First-principles data

crystal & case & method & remark & result \\
\hline
reaction ScCl* → Sc* + Cl* on Sc/Si-terminated ScSi(010) (axes c < a < b) & - & rev-vdW-DF2 & this method missed its lab check; the program warned about an electronic state & activation barrier from the adsorbed reactant 0.74 eV \\
the reaction SiClF2* → SiClF* + F* on Si-terminated Mo5Si3(110) & - & rev-vdW-DF2 & this method missed its lab check & activation barrier from the adsorbed reactant 0.59 eV \\
CF₃* dissociation to CF₂* + F* at the (111) surface of iridium & - & rev-vdW-DF2 & this method missed its lab check & activation barrier from the adsorbed reactant 0.32 eV \\
dissociation of adsorbed Cp into cyclo[CCHCHCHCH]* and H* on the Al/Ni-terminated NiAl(110) surface & - & optB88-vdW//rev-vdW-DF2 & the same calculation in rev-vdW-DF2 missed its lab check; the barrier may be too low, as DFT didn't follow the whole path & activation barrier from the adsorbed reactant 1.00 eV \\
the reaction CC(O)CHC(CF3)O* → CHC(CF3)O* + CCO* on Ru(0001) & - & RPBE//rev-vdW-DF2 & - & activation barrier from the adsorbed reactant 0.29 eV \\
reaction Hacac* → acac* + H* on Si-terminated PtSi(011) (axes b < a < c) & Hacac: acetylacetone (enol), acac: acetylacetonate & RPBE//rev-vdW-DF2 & - & activation barrier from the adsorbed reactant 0.89 eV; energy of the transition state relative to the gas-phase reactant 0.13 eV \\
the reaction AlH(CH3)F* → AlHF* + CH3* on Al-terminated Al3Ta(110) & - & r2SCAN+rVV10//rev-vdW-DF2 & the same calculation in rev-vdW-DF2 missed its lab check & activation barrier from the adsorbed reactant 0.98 eV; energy of the transition state relative to the gas-phase reactant -1.34 eV \\
reaction Al(N(CH3)2)2(iPr-amd)* → Al(N(CH3)2)(iPr-amd)* + N(CH3)2* on Al/Co-terminated CoAl(110) & iPr-amd: N,N'-diisopropylacetamidinate & optB88-vdW//rev-vdW-DF2 & the same calculation in rev-vdW-DF2 missed its lab check & activation barrier from the adsorbed reactant 0.57 eV; energy of the transition state relative to the gas-phase reactant -1.57 eV \\
elementary step Ti(cyclo[CCHCHCHCHCH])(C₆H₆)* → Ti(C₆H₆)* + cyclo[CCHCHCHCHCH]* over Al₃Ti(110) with Al termination & - & optB88-vdW//rev-vdW-DF2 & the same calculation in rev-vdW-DF2 missed its lab check & activation barrier from the adsorbed reactant 0.10 eV \\
scission of surface-bound Al(CH₃)₂ into surface-bound Al(CH₃) and CH₃ on the Al/Rh termination of RhAl(110) & - & optB88-vdW//rev-vdW-DF2 & the same calculation in rev-vdW-DF2 missed its lab check & activation barrier from the adsorbed reactant 0.20 eV \\
reaction SiI* → I* + Si* on Si-terminated hexagonal MoSi2(10-11) & - & rev-vdW-DF2 & this method missed its lab check; the barrier may be too low, as DFT didn't follow the whole path & activation barrier from the adsorbed reactant 0.37 eV \\
reaction Co(EtCp)* → Co* + (EtCp)* on Co(0001) & - & rev-vdW-DF2 & this method missed its lab check; the saddle has no imaginary mode on a rigid slab & activation barrier from the adsorbed reactant 0.64 eV \\
the reaction cyclo[C(CH2CH3)(SiCl)CHCHCHCH]* → cyclo[C(CH2CH3)(Si)CHCHCHCH]* + Cl* on Si-terminated IrSi(011) (axes b < a < c) & - & optB88-vdW//rev-vdW-DF2 & the same calculation in rev-vdW-DF2 missed its lab check; the saddle has no imaginary mode on a rigid slab & activation barrier from the adsorbed reactant 0.20 eV \\
the reaction SiBr2(CH3)2* → SiBr2CH3* + CH3* on Mo(110) & - & optB88-vdW//rev-vdW-DF2 & the same calculation in rev-vdW-DF2 missed its lab check; the path may rise further; only an estimate, as no saddle converged; further bonds break past the saddle & activation barrier from the adsorbed reactant 0.16 eV; energy of the transition state relative to the gas-phase reactant -0.85 eV \\
CH₃CHNCH₃* → CH₃CNCH₃* + H* on Al/Sc-terminated Al₃Sc(111) & - & rev-vdW-DF2 & this method missed its lab check & activation barrier from the adsorbed reactant 0.50 eV; energy of the transition state relative to the gas-phase reactant -1.28 eV \\
the reaction CH2N* → HCN* + H* on Al-terminated RuAl(100) & - & optB88-vdW//rev-vdW-DF2 & the same calculation in rev-vdW-DF2 missed its lab check & activation barrier from the adsorbed reactant 1.83 eV \\